the gas-phase reaction GaMe2Cl + H2O → GaMeCl(OH) + CH4 was studied in transition-state theory on r2SCAN-D4//PBE0-D3(BJ) (remark: not checked against measurements; the barrier from the reactants' complex may be much higher), where its log10 of the rate per molecule in s⁻¹ under 100 Pa of the co-reactant (200 °C) equals -2.2, its log10 of the rate per molecule in s⁻¹ under 100 Pa of the co-reactant (300 °C) equals -1.3 and its log10 of the rate per molecule in s⁻¹ under 100 Pa of the co-reactant (400 °C) equals -0.7. Within transition-state theory on CCSD(T)//PBE0-D3(BJ), the gas-phase reaction Y(OEt)3 + NH3 → Y(NH2)(OEt)2 + EtOH (remark: not checked against measurements; the saddle lies below the separated products; the reactants first form a complex; the barrier from the reactants' complex may be much higher) is found to have a log10 of the rate per molecule in s⁻¹ under 100 Pa of the co-reactant (200 °C) of -1.0, a log10 of the rate per molecule in s⁻¹ under 100 Pa of the co-reactant (300 °C) of 0.6 and a log10 of the rate per molecule in s⁻¹ under 100 Pa of the co-reactant (400 °C) of 1.8. the gas-phase reaction WCl6 + H2O → WCl5(OH) + HCl was studied in transition-state theory on CCSD(T)//PBE0-D3(BJ) (remark: not checked against measurements; the barrier from the reactants' complex may be much higher), where its log10 of the rate per molecule in s⁻¹ under 100 Pa of the co-reactant (200 °C) equals -6.6, its log10 of the rate per molecule in s⁻¹ under 100 Pa of the co-reactant (300 °C) equals -4.9 and its log10 of the rate per molecule in s⁻¹ under 100 Pa of the co-reactant (400 °C) equals -3.6. Within transition-state theory on r2SCAN-D4//PBE0-D3(BJ), the gas-phase reaction Ta(OEt)5 + NH3 → Ta(NH2)(OEt)4 + EtOH (remark: not checked against measurements; the saddle lies below the separated products; the barrier from the reactants' complex may be much higher) is found to have a log10 of the rate per molecule in s⁻¹ under 100 Pa of the co-reactant (200 °C) of 0.7, a log10 of the rate per molecule in s⁻¹ under 100 Pa of the co-reactant (300 °C) of 0.9 and a log10 of the rate per molecule in s⁻¹ under 100 Pa of the co-reactant (400 °C) of 1.1. the gas-phase reaction MoCl5 + NH3 → MoCl4(NH2) + HCl was studied in transition-state theory on PBE0-D3(BJ) (remark: not checked against measurements; the barrier from the reactants' complex may be much higher), where its log10 of the rate per molecule in s⁻¹ under 100 Pa of the co-reactant (200 °C) equals 0.6, its log10 of the rate per molecule in s⁻¹ under 100 Pa of the co-reactant (300 °C) equals 0.9 and its log10 of the rate per molecule in s⁻¹ under 100 Pa of the co-reactant (400 °C) equals 1.1. Within transition-state theory on CCSD(T)//PBE0-D3(BJ), the gas-phase reaction SiH3(NsBu2) + NH3 → SiH3(NH2) + HNsBu2 (remark: not checked against measurements; the barrier from the reactants' complex may be much higher) is found to have a log10 of the rate per molecule in s⁻¹ under 100 Pa of the co-reactant (200 °C) of -12.3, a log10 of the rate per molecule in s⁻¹ under 100 Pa of the co-reactant (300 °C) of -9.9 and a log10 of the rate per molecule in s⁻¹ under 100 Pa of the co-reactant (400 °C) of -8.2. Within transition-state theory on r2SCAN-D4//PBE0-D3(BJ), the gas-phase reaction Ta(OMe)5 + NH3 → Ta(NH2)(OMe)4 + MeOH (remark: not checked against measurements; the saddle lies below the separated products; the barrier from the reactants' complex may be much higher) is found to have a log10 of the rate per molecule in s⁻¹ under 100 Pa of the co-reactant (200 °C) of 0.6, a log10 of the rate per molecule in s⁻¹ under 100 Pa of the co-reactant (300 °C) of 0.8 and a log10 of the rate per molecule in s⁻¹ under 100 Pa of the co-reactant (400 °C) of 1.0. Within transition-state theory on ωB97M-V//PBE0-D3(BJ), the gas-phase reaction NiCl2 + NH3 → NiCl(NH2) + HCl (remark: not checked against measurements; the saddle lies below the separated products; the barrier from the reactants' complex may be much higher) is found to have a log10 of the rate per molecule in s⁻¹ under 100 Pa of the co-reactant (200 °C) of -3.8, a log10 of the rate per molecule in s⁻¹ under 100 Pa of the co-reactant (300 °C) of -2.3 and a log10 of the rate per molecule in s⁻¹ under 100 Pa of the co-reactant (400 °C) of -1.3.